Calculated properties

With r2SCAN with half a core hole, we obtain for an O atom (neighbours Ga at 1.80 Å (which has 4 O), Ga at 1.87 Å (4 O), Ga at 1.91 Å (5 O)) in amorphous In-Ga-Zn oxide (In:Ga:Zn = 1:2:1) (defect-free, quenched sample 1, 1 eV broadening, energy scale calibrated to ZnO's measured peak) (remark: not checked against measurements; a learned potential made the glass) a cross section at the 1st of 2 maxima in the O K-edge NEXAFS spectrum of 1.33 Mb and an O K-edge XANES peak height (absolute cross section, 2nd of 2 peaks) of 0.85 Mb.
With HSE06 (relaxed in HSE06), we obtain for amorphous Ga2O3 with one O atom replaced by N (on a threefold-coordinated O site with Ga neighbors at 1.82, 1.91 and 1.95 Å in the pristine host) (remark: a learned potential made the glass; not checked against measurements, and a related check on crystals missed; one site in one model) a (+1/0) CTL below the CBM of 1.61 eV, a (0/-1) CTL below the CBM of 1.23 eV, a (+1/-1) CTL above the VBM of 2.29 eV, a (+1/0) CTL above the VBM of 2.10 eV and a (0/-1) CTL above the VBM of 2.48 eV.
With DFT-r2SCAN, we obtain for an O vacancy in a stack of orthorhombic Hf0.5Zr0.5O2 between W(001) electrodes with 6.0 more O per nm² (in o-Hf0.5Zr0.5O2, 6.5 Å from the electrode surface plane at interface 2, 1 Hf + 2 Zr site coordination, areal density 7.5×10¹³ cm⁻²) (remark: one site in one model) a defect charge state q at the Fermi level of the electrode of 2 e, a Bader electron transfer from the defect to the electrode of 0.80 and a distance between the closest Hf and Zr atoms across the vacancy of 3.78 angstrom.
Calculations on SiF3I* on the Si-terminated hexagonal MoSi2(10-11) surface with RPBE//rev-vdW-DF2 (remark: the same calculation in rev-vdW-DF2 missed its lab check) yield an adsorption energy, with more negative values meaning stronger binding of 0.16 eV and a ΔEf [HF(g)/SiH4(g)/HI(g)/H2(g) reference] of -3.82 eV.
Calculations on β-Ga2O3 (C2/m) with substitutional Br_O at a concentration of 3.2×10²¹ cm⁻³ (5.56% of O sites) (periodic array of neutral dopants, site beside 3 Ga (1 of them tetrahedral), at the undoped r2SCAN lattice, no spin-orbit coupling) with HSE06 on r2SCAN geometries (remark: this method missed its lab check; forms that distort the whole host were lower) yield a theoretical Eg(doped) − Eg(undoped), taken between host-like band edges of -0.668 eV.
Calculations on a missing La atom (VLa) in hexagonal La2O3 (N↑ − N↓ equivalent to 1 μB at q = -2 and 0 μB at q = -3) with HISS (remark: one charge is never the lowest (negative U); this method missed its lab check) yield a (-2/-3) CTL above the VBM of 1.45 eV and a (-2/-3) CTL below the CBM of 4.44 eV.
With a collision-limit estimate on ωB97M-V//PBE0-D3(BJ) with Lindemann falloff, we obtain for the gas-phase reaction SiH4 → SiH3 + H (remark: not checked against measurements) a log10 of the upper limit to the rate constant in s⁻¹ at 300 °C in 100 Pa of N2 of -21.5.
With rev-vdW-DF2//r2SCAN+rVV10, we obtain for the reaction [C4H7O2]* + Mo(CO)6 → [C4H7O2]Mo(CO)5* + CO at a full inhibitor layer of butanoic acid (bound by nPrCOOH + OH* → C4H7O2* + H2O; 3.4 per nm²), less one molecule per cell, on amorphous SiO2 with 4.1×10¹⁴ OH/cm² (lateral cell area: 1.45 nm²) (remark: not checked against measurements; a higher saddle may lie on the way; an unconfirmed saddle; one patch of a glass that a learned potential made; the slab has a lower form) an ETS relative to the separated reactants of 0.66 eV and an Ea from the adsorbed state of 1.28 eV.
Calculations on the gas-phase dissociative electron attachment e⁻ + GeMe3(OPh) → GeMe3 + OPh⁻ with B2GP-PLYP-D3(BJ)//ωB97X-D3(BJ) (remark: not checked against measurements) yield a thermodynamic threshold (T = 0 K) of 1.21 eV.
With detailed balance with unit sticking on rev-vdW-DF2, we obtain for BH3_ads on ruthenium (10-15) (remark: this method missed its lab check on binding energies) a log10 of the desorption rate constant in s⁻¹ at 200 °C of -15.0, a log10 of the desorption rate constant in s⁻¹ at 300 °C of -9.5 and a log10 of the desorption rate constant in s⁻¹ at 400 °C of -5.7.
With r2SCAN on r2SCAN+rVV10 geometries, we obtain for an O atom (in C4MoO4; bonded to C; O-C 1.17 Å) of reacted Mo(CO)6 (split into C4MoO4 (on Rh) and 2 × CO (on Rh)) on clean Rh(111) (surface coverage 1.01 nm⁻²) (remark: other products may be lower) an initial-state Bader charge of O (no core hole) of -1.15 e, a QTAIM charge of O in the presence of the core hole, including the hole's charge of -0.74 e and a core-hole-induced increase in the adsorbate's Bader electron count (overestimates CT) of 0.85.
Calculations on polar orthorhombic (Pca21) HfO2 with Sr on 3.12% of the cation sites and compensating vacancies on 1.56% of the O sites ((001) film at -1% biaxial strain, one quasi-random Hf31SrO63 cell, uniform polarization reversal through the tetragonal structure) with DFT-r2SCAN (remark: the same calculation in r2SCAN+rVV10 missed its lab check; the tetragonal structure is distorted; real films switch at far lower fields) yield an intrinsic coercive field from the maximum slope of the switching path, forward of 17.7 MV/cm and an Ec (intrinsic, max. path slope, backward) of 11.6 MV/cm.
Calculations on Fe on In's site in wurtzite InN (P63mc) (with the pure elements as reservoirs) with rev-vdW-DF2 with HSE06 band edges (remark: an unsure finite-size correction; not checked against measurements) yield an energy of defect formation with the Fermi level at the gap centre of 0.23 eV and a ground-state defect charge for EF − EV = Eg/2 of 3 e.
With DFT-HSE06, we obtain for interstitial H next to interstitial H in ZnTe (F-43m) (in its lowest form at each charge) (remark: not checked against measurements) a V_rel (q = 0) of 6.2 Å^3, a minimum dE_f/dε over defect orientations for biaxial tensile strain in the (001) plane, charge state 0 of -22 meV/%, an upper bound over defect orientations of the formation energy change per unit tensile biaxial strain in the (001) plane, defect charge 0 of -15 meV/%, a dE_f/dε for uniaxial stress ∥ [110] (ε > 0 in tension, q = 0, min. over orientations) of -11 meV/% and a rate of change of the formation energy with uniaxial-stress tensile strain along [110], q = 0, highest value over orientations of -7 meV/%.
Calculations on the gas-phase ion-pair formation e⁻ + SiH3(iPr-amd) → SiH3⁻ + iPr-amd⁺ (rearranged) + e⁻ (iPr-amd: N,N'-diisopropylacetamidinato) with B2GP-PLYP-D3(BJ)//ωB97X-D3(BJ) (remark: not checked against measurements) yield a thermodynamic threshold (T = 0 K) of 8.11 eV.
With PBE0-D3(BJ), we obtain for gaseous Al(hfac)I2 (hfac: hexafluoroacetylacetonate) an Al-L bond length (L = I donor atom, central Al) of 2.465 angstrom, an Al-L bond length (L = O donor atom, central Al) of 1.83 angstrom, an IAO partial charge of the central Al atom of 0.84 e and a Q_Bader(Al), central atom of 2.38 e.